Calculated properties

p(2×2)-reconstructed clean Si(100) with buckled dimers, one impact of a neutral 25 eV Br atom, normal incidence, impact line 1.79 Å from a top Si atom and 0.84 Å from another Si atom 1.4 Å below the top, slab at 0 K | r2SCAN molecular dynamics (remark: one trajectory, not a mean) | greatest depth of the Br (below the host's highest atom, negative above it): 3.40 Å | closest approach of the projectile to any Si atom: 1.86 Å | greatest recoil energy of any of the slab's Si atoms: 5.59 eV